amorphous phase of GeS2, reaction Ge-S + H2 → Ge-H + H-S of one molecule with one Ge-S bond, a single typical 2.26 Å bond between the attacked Ge (bound to 4 S) and the leaving S (bound to 2 Ge, bond angle 82°) by transition-state theory on r2SCAN+rVV10 (remark: not checked against measurements; a learned potential made the glass; no tunnelling or back reaction) => pre-exponential factor including the ZPE term at 900 °C (log10 of the value in s⁻¹) 11.9
gaseous SnCl3(hfac), name: trichloro(hexafluoroacetylacetonato)tin by G0W0@ωB97X-D3(BJ)//ωB97X-D3(BJ) (remark: not checked against measurements) => binding energy of occupied level 32, counted from the highest, with levels of like energy grouped 26.7 eV, binding energy of occupied level 33, counted from the highest, with levels of like energy grouped 33.9 eV, binding energy of occupied level 34, counted from the highest, with levels of like energy grouped 39.0 eV
Si2N2O (Cmc21), Al on Si's site next to Al on Si's site, charge 0, spin 1, about C1 symmetry, nucleus: Si with 1 O at 1.61 Å and 3 N at 1.70 to 1.76 Å, 4.35 Å from the atom with the most spin by hybrid DFT (HSE06) (remark: the isotropic part lacks core polarization) => ²⁹Si principal hyperfine coupling constant (smallest in magnitude) 12.2 MHz, ²⁹Si hyperfine parameter A2 (principal values ordered by magnitude) 12.5 MHz, largest-magnitude principal component of A(²⁹Si) 12.6 MHz
Ag adatom on single-layer 1T-ZrS2 by transition-state theory on HSE06//r2SCAN+rVV10 with r2SCAN+rVV10's prefactor (remark: the same calculation in r2SCAN+rVV10 missed its lab check on barriers; the program warned about an electronic state; may depend on the cell and k-mesh) => Γ_hop per path in the easiest direction at 25 °C 4.2e+10 s⁻¹, Γ_hop per path in the easiest direction at 100 °C 9e+10 s⁻¹
hcp Ru, (11-22)[1-100] symmetric tilt GB, laterally clamped tension normal to the boundary at 0 K, bicrystal with 44 sites, least width 4.7 Å, boundary spacing 13 Å, 450 eV energy cutoff, clean bicrystal length as gauge length, tension counted positive by DFT (r2SCAN) (remark: not fully relaxed; a rearranged structure's, as it has already given way in part) => normal stress σ at a strain of 21% 25.0 GPa
HfZrO4 (Pc), fluorine–yttrium defect pair (F_O–Y_Hf), polar orthorhombic phase, Hf and Zr in alternate (001) planes, charge -1, spin 1/2, on the O site with 1 Hf and 2 Zr at a mean 2.11 Å, about C1 symmetry, nucleus: Zr with 7 O at 2.07 to 2.21 Å, 3.31 Å from the atom with the most spin by DD-PBE0 on HSE06 geometries (remark: hardly checked against measurements for such a metal; this charge is never the stable one; the orbital term is left out, and may be large; the isotropic part lacks core polarization) => ⁹¹Zr anisotropic hyperfine coupling constant b (A∥ = a + 2b) -3.58 MHz
gaseous SiH(NEt2), name: (diethylamido)hydridosilicon by binary-encounter-Bethe (BEB) theory on G0W0 levels//ωB97X-D3(BJ) (remark: not checked against measurements) => total electron-impact ionization cross section at 70 eV 18.2 Å², total electron-impact ionization cross section at 100 eV 17.4 Å², total electron-impact ionization cross section at 200 eV 13.5 Å², total electron-impact ionization cross section at 500 eV 7.76 Å², total electron-impact ionization cross section at 1000 eV 4.67 Å²
an O vacancy with added H near the interface of amorphous HfO2 on amorphous Al2O3, 1.9 Å into the amorphous HfO2 from interface 1 by DFT (r2SCAN) (remark: one site in one model; shallow levels aren't counted; the passivant doesn't stay bonded at the defect; a nearby site is lower; a lower state of another sort isn't counted; includes a wider rearrangement of the stack) => stable defect charge at EF − EV = 0, with EV that of a-HfO2 3 e, most stable charge state when EF lies at the CBM of a-HfO2 -1 e
A-type La2O3, substitutional scandium on the lanthanum site (Sc_La), total magnetization (μB): 1 for q = +1, 0 for q = 0 by hybrid DFT (HSE06) (remark: from an extrapolated curve; such values missed their lab check) => E(q = +1, Req of q = 0) − E(q = +1, Req of q = +1) 0.93 eV, dimensionless Huang–Rhys coupling constant S for the defect relaxing in charge state +1 from its charge 0 geometry 33
hydroxylated α-Al2O3(0001), with 15.3 bridging OH per nm², reaction O-AlEt2* + H2O2 → O-AlEt(OEt)* + H2O (oxidant's insertion; following O-H* + AlEt3 → O-AlEt2* + C2H6; the grafted Al is bonded to one O and one OH of the surface), 1.37 nm² cell by RPBE//r2SCAN+rVV10 (remark: not checked against measurements) => energy of adsorption before reaction, with negative values for bound states -0.30 eV, E_rxn (separated products vs. separated reactants) -4.06 eV, energy of the adsorbed products relative to the separated reactants, before desorption -4.16 eV, desorption energy of the gaseous product 0.10 eV
amorphous Ga-Zn oxide (Ga:Zn = 1:1), Zn atom (with a share of the trapped electrons; neighbours O at 2.05, 2.14 and 2.26 Å; nearest metal Zn at 2.42 Å; 4.21 Å from the defect) at an O vacancy holding one H (charge -1; as H on metal; the missing O was bonded to 1 Ga and 2 Zn; nearest metals Ga at 1.7 Å, Zn at 2.0 Å, Zn at 2.3 Å, Zn at 2.8 Å and Ga at 3.6 Å) by DFT (r2SCAN) (remark: a learned potential made the glass; it may ionize in a larger cell; metals trap two of the electrons) => Δns in the atomic sphere relative to the same atom without the defect 0.14
cubic MgO (Fm-3m), nitrogen–titanium defect pair (N_O–Ti_Mg), charge +2, spin 1/2, about C2v symmetry, nucleus: Ti with 5 O at 1.98 to 2.01 Å and 1 N at 2.00 Å, part of the defect, 2.0 Å from the atom with the most spin by PBEsol on HSE06 geometries => atomic spin population (Voronoi partitioning) -0.016 electrons
otherwise clean GaP(110), reaction AsH2* → AsH* + H* (decomposition of an adsorbed fragment; the group's H moves to a surface P atom that is three or more bonds from its site, and its As atom bonds to a surface P atom that is three or more bonds from its site) at two bonded surface atoms (Ga-AsH2 and P-H), in-plane supercell area of 1.25 nm² by r2SCAN+rVV10 (remark: the saddle may be that of another motion) => transition-state shift in the cell's outward dipole with respect to the surface before the reaction step -0.19 e Å
defect complex of an oxygen vacancy and an added hydrogen atom near the a-La2O3/a-SiO2 heterointerface, d_int = 0.5 Å (in a-La2O3, from interface #1) by hybrid DFT (HSE06) (remark: one site in one model; not checked against measurements) => binding energy relative to interstitial H 3.5 Å into amorphous SiO2, bound positive, midgap Fermi level of amorphous La2O3 0.95 eV
h-BN (P63/mmc), magnesium–oxygen defect pair (Mg_B–O_N), at the measured lattice, charge -1, spin 1/2, about Cs symmetry, nucleus: B with 3 N at 1.48 to 1.51 Å, with the most spin by PBEsol on HSE06 geometries => ¹¹B isotropic HFCC 64.7 MHz, dipolar hyperfine coupling T of ¹¹B (A∥ = a_iso + 2T) 23.2 MHz, ¹¹B nuclear quadrupole coupling eQV_zz/h 0.99 MHz, atomic spin population (Voronoi partitioning) 0.363 electrons
the transition state of the gas-phase ligand exchange CoCl2 + SiH2I2 → CoClI + SiH2ClI, quartet path by ωB97X-D3(BJ) => r(Co–Cl) for the bond being broken 2.37 angstrom, MBO of the breaking Co–Cl bond 0.47, r(Si–I) for the bond being broken 2.72 angstrom, MBO of the breaking Si–I bond 0.70, r_Co–I (forming bond) 2.61 angstrom, Co–I Mayer bond order (forming bond) 0.62
clean β-Ga2O3(010) surface, band of the Hf-Cl stretch of Cl bonded to Hf (one mode per cell) at the reacting site after the step HfCl4 → HfCl3* + Cl*, in-plane cell area of 1.4 nm² by rev-vdW-DF2 (remark: not checked against measurements; other bonds also changed, which the equation doesn't show; the product may have lower forms) => infrared band strength per cell for out-of-plane polarisation 16 km/mol
V-doped 3C-SiC (F-43m) with 3.12% of the C sites substituted (1.5×10²¹ cm⁻³), without spin-orbit coupling, r2SCAN cell size and shape kept as before doping, periodically spaced neutral dopants, local point group 3m by DFT (r2SCAN) (remark: not checked against measurements; its carriers are neither clearly free nor bound; the valence band edge is ill-defined) => calculated minority-spin in-gap impurity band centroid above the valence band edge 0.77 eV, calculated lower edge of the spin-down (minority) in-gap impurity band relative to EV 0.57 eV, calculated minority-spin in-gap impurity band maximum above the valence band edge 0.90 eV, band filling of the minority-spin impurity states in the gap 100 %, weight of the minority-spin in-gap impurity states on the V site 42 %, contribution of the atoms neighboring V to the minority-spin in-gap impurity band 24 %
clean bixbyite Sc2O3(111), reaction Sc(OCH3)3* + 3 H* (on O) → Sc vacancy holding 3 H + Sc(OCH3)3(g) at a top Sc atom (originally bonded to 5 O), surface area of 1.67 nm² per cell by RPBE//r2SCAN+rVV10 (remark: not checked against measurements) => energy required for desorption of the etch product 3.13 eV
tetragonal NbAs (I41md), unsupported (112) film with a thickness of 1.13 nm, made, 10 atomic layers thick, different top and bottom surfaces, ordered adsorption of Cl (3.2 atoms/nm²) on the Nb-terminated top only, conduction along [1-10] at 300 K by RPBE on rescaled r2SCAN geometries (remark: not checked against measurements; functionals differ widely on its moments; another spin state competes) => ballistic Landauer conductance per unit width at μ − EF = -0.2 eV 1.82 G₀/nm, ballistic Landauer conductance per unit width at μ − EF = -0.1 eV 1.98 G₀/nm, ballistic Landauer conductance per unit width at μ − EF = +0.1 eV 2.53 G₀/nm, ballistic Landauer conductance per unit width at μ − EF = +0.2 eV 2.90 G₀/nm
hexagonal VSi2 (P6222), interstitial fluorine atom (F_i), in equilibrium with F2 at 1 bar, compound phases excluded by r2SCAN+rVV10 on rescaled r2SCAN geometries (remark: not checked against measurements) => log10 of the fluorine solubility (atoms per host atom) at 100 °C -22.9, log10 of the fluorine solubility (atoms per host atom) at 400 °C -14.6, log10 of the fluorine solubility (atoms per host atom) at 800 °C -10.8
elementary step *SiHI3 → *SiHI2 + *I on the Si/Ti-terminated (131) facet of TiSi2 (C54 structure, a < b < c) by RPBE//rev-vdW-DF2 (remark: it probably has a faster way to split; further bonds break past the saddle) => reaction barrier measured from the adsorbed reactant 0.07 eV, TS energy vs. gas-phase reactant -1.20 eV
V_O + 2 H near the a-HfO2/a-InGa3Zn2O8 interface, d_int = 0.7 Å (in a-InGa3Zn2O8, from interface #1) by HISS (remark: one site in one model; the passivant doesn't stay bonded at the defect; not checked against measurements) => binding energy against dissociation into 2 free H atoms (positive = bound), at EF = EC of amorphous InGa3Zn2O8 5.03 eV
one Ru adatom on the H-saturated 4H-SiC(0001) surface, a single H on each topmost Si atom, surface reactions not excluded by r2SCAN+rVV10 (remark: this method missed its lab check; it reacts with the surface, and a lower structure may well be missing) => atomic binding energy to the surface, referenced to the atom in vacuum (positive if bound) 3.64 eV